According to r²SCAN, germanium at the aluminum position in SrAl₂Se₄ (Cccm, orthorhombic) (1 out of 16) has a calculated largest energy gap near the Fermi level of 1.580 eV and a calculated energy separation between the highest filled and lowest empty states of 0.474 eV.
At the PBEsol level, the neutral lithium interstitial in Cd₃Zn₂S₃Se₂ (Imm2, orthorhombic) (supercell of 30 atoms) shows a calculated largest energy gap near the Fermi level of 0.917 eV and a calculated energy separation between the highest filled and lowest empty states of 0.000 eV.
According to HSE06, neutral interstitial barium in BaGd₂O₄ (Fd3̄m, cubic) (supercell of 28 atoms) (remark: doubtful: a label or description may not fit the structure that was computed) has a calculated largest energy gap near the Fermi level of 3.386 eV.
At the LDA level, bismuth at the selenium position in Mo₂S₂SeTe (P3m1, trigonal) (1 out of 4) shows a calculated largest energy gap near the Fermi level of 0.202 eV and a calculated energy separation between the highest filled and lowest empty states of 0.000 eV.
At the LDA level, CuAl₂AsSe₂ (I4̄m2, tetragonal) shows a calculated largest energy gap near the Fermi level of 0.629 eV and a calculated energy separation between the highest filled and lowest empty states of 0.629 eV.
According to r2SCAN0, BaWN₃ (C2/m, monoclinic) has a calculated largest energy gap near the Fermi level of 3.068 eV and a calculated energy separation between the highest filled and lowest empty states of 3.068 eV.
According to HSE06, FeGa₃ (P4₂/mnm, tetragonal) has a calculated largest energy gap near the Fermi level of 0.926 eV and a calculated energy separation between the highest filled and lowest empty states of 0.926 eV.
According to PBE0, the neutral oxygen vacancy (site 2 of 4) in MgZn₆O₇ (Imm2, orthorhombic) (supercell of 28 atoms) has a calculated largest energy gap near the Fermi level of 2.792 eV and a calculated energy separation between the highest filled and lowest empty states of 2.792 eV.
At the HSE06 level, CaY₂ZrO₆ (R3, rhombohedral) shows a calculated largest energy gap near the Fermi level of 6.230 eV and a calculated energy separation between the highest filled and lowest empty states of 6.230 eV.
According to r²SCAN, bromine at the sulfur position in AuGaS₂ (R3̄m, rhombohedral) (12.5% Br doping) has a calculated largest energy gap near the Fermi level of 0.438 eV and a calculated energy separation between the highest filled and lowest empty states of 0.000 eV.
At the HSEsol level, the neutral calcium vacancy in BaCa₂P₂ (P3̄m1, trigonal) (supercell of 45 atoms) shows a calculated largest energy gap near the Fermi level of 1.442 eV, a net spin magnetic moment per cell of 2 Bohr magnetons and a largest atomic spin magnetic moment of 0.224 Bohr magnetons.
At the CAM-B3LYP level, double perovskite MgLa₂GeO₆ shows a calculated largest energy gap near the Fermi level of 9.290 eV and a calculated energy separation between the highest filled and lowest empty states of 9.290 eV.